Simulation summary

Crystal & Symmetry & System & Theory & Result & measured \\
\hline
BiIn3O6 & R3 & - & SevenNet-0+D3(BJ) (machine-learned potential) & enthalpy of formation -1.57 eV/atom & - \\
Zn4ZrP2As2 & P4/mmm & - & DFT-LDA & volume per atom 18.6 Å3/atom & - \\
ordered Ge$_{0.25}$Si$_{0.75}$O$_2$ & #71 & 6 GPa & DFT (PBEsol) & volume per atom 8.1 Å3/atom & - \\
cubic perovskite cesium cadmium fluoride & Pm$\bar{3}$m, #221 & (001) biaxial strain, ε = -1.6% & DFT-LDA & volume per atom 16.6 Å3/atom & - \\
W$_2$NiPt & #25 & - & PET-OMat-S (machine-learned potential) & enthalpy of formation -0.09 eV/atom & - \\
CuAu-I ordered In$_{0.5}$Ga$_{0.5}$As & #115 & +0.75% isotropic strain within the (001) plane & vdW-DF-C09 & E(ε) − E(0) 0.782 meV atom⁻¹; average of the two in-plane principal stresses (tension taken as positive) 0.637 GPa & - \\
Ag & Im-3m & - & DFT (PBE) & DOS within ~0.2 eV of E$_F$ 0.283 states/eV per atom; average band velocity magnitude at E$_F$ 13.78 10⁵ m/s & - \\
In$_2$Ga$_2$SSe$_3$ & #156 & - & vdW-DF & electron band mass 0.12 m_0 & - \\
ordered TiS$_{1.5}$Se$_{0.5}$ & #156 & - & r2SCAN+rVV10 & DOS within ~0.2 eV of E$_F$ 0.139 states/eV per atom & - \\
MgCdZn2O4 & Amm2 & +1.6% uniaxial strain along [010], other dimensions held & DFT (PBEsol) & electron band mass 0.17 m_0 & - \\
NaNbO$_3$ & #38 & - & TPSS & calculated E$_{gap}$ 2.31 eV & NaNbO3 (perovskite, Pbcm): band gap = 3.3 eV \\
Ti$_3$Mo$_3$Ga$_4$ & #38 & - & DFT (PBEsol) & enthalpy of formation -0.33 eV/atom & - \\